DFT results

Ir6RhMn (P4/mmm) by DFT-r2SCAN -> states at Fermi level with spin-orbit coupling 0.93 per eV per atom, cohesive energy with spin-orbit coupling 5.98 eV/atom
VUC2 (Pnma) by DFT-r2SCAN -> states at Fermi level with spin-orbit coupling 0.95 per eV per atom
Ni3PtAl4 (P4/mmm) by DFT-r2SCAN -> states at Fermi level with spin-orbit coupling 0.39 per eV per atom, cohesive energy with spin-orbit coupling 4.89 eV/atom
Au2Cu3Ni (Cmmm) by DFT-r2SCAN -> states at Fermi level with spin-orbit coupling 0.33 per eV per atom
CuCaTl2Cl6 (P4/mmm) by r2SCAN+rVV10 -> states at Fermi level with spin-orbit coupling 0.08 per eV per atom
Ni9MnSb2 (P4/mmm) by DFT-r2SCAN -> states at Fermi level with spin-orbit coupling 0.50 per eV per atom
Li5Au6Sn (Immm) by DFT-r2SCAN -> states at Fermi level with spin-orbit coupling 0.21 per eV per atom
vacancy-ordered double perovskite Cs2CrI6 (Fm-3m) by r2SCAN+U+rVV10 -> states at Fermi level with spin-orbit coupling 0.90 per eV per atom
AuPdV3 (I4mm) by DFT-r2SCAN -> states at Fermi level with spin-orbit coupling 0.75 per eV per atom
PdNb2Ta7 (P-1) by DFT-r2SCAN -> states at Fermi level with spin-orbit coupling 0.96 per eV per atom
In2PdIrMg4 (P-6m2) by DFT-r2SCAN -> states at Fermi level with spin-orbit coupling 0.50 per eV per atom
LaCa3Te4 (I4/mmm) by r2SCAN+rVV10 -> states at Fermi level with spin-orbit coupling 0.29 per eV per atom
MnPtAu6 (C2/m) by DFT-r2SCAN -> states at Fermi level with spin-orbit coupling 0.35 per eV per atom
Zn2Pt2Mg3 (C2/m) by DFT-r2SCAN -> states at Fermi level with spin-orbit coupling 0.31 per eV per atom, cohesive energy with spin-orbit coupling 3.15 eV/atom
Pt6Ni3LaCa2 (R-3m) by DFT-r2SCAN -> states at Fermi level with spin-orbit coupling 0.62 per eV per atom, cohesive energy with spin-orbit coupling 5.15 eV/atom
AuAsTe2 (P4/mmm) by r2SCAN+rVV10 -> states at Fermi level with spin-orbit coupling 0.46 per eV per atom
GaCuPt14 (Amm2) by DFT-r2SCAN -> states at Fermi level with spin-orbit coupling 1.21 per eV per atom
Pt2SnSb3 (Pm) by DFT-r2SCAN -> states at Fermi level with spin-orbit coupling 0.22 per eV per atom
Sc2GaSn3 (I41/amd) by DFT-r2SCAN -> states at Fermi level with spin-orbit coupling 0.44 per eV per atom
SnAuSr2 (P21/m) by DFT-r2SCAN -> states at Fermi level with spin-orbit coupling 0.55 per eV per atom
Pt3BBi (C2/m) by DFT-r2SCAN -> states at Fermi level with spin-orbit coupling 0.42 per eV per atom
MnCuTlTeSe2 (P21/m) by DFT-r2SCAN -> states at Fermi level with spin-orbit coupling 0.36 per eV per atom
NaCl-type TbSb by r2SCAN+rVV10 -> states at Fermi level with spin-orbit coupling 0.12 per eV per atom
VPd9Au2 (P4/mmm) by DFT-r2SCAN -> states at Fermi level with spin-orbit coupling 1.03 per eV per atom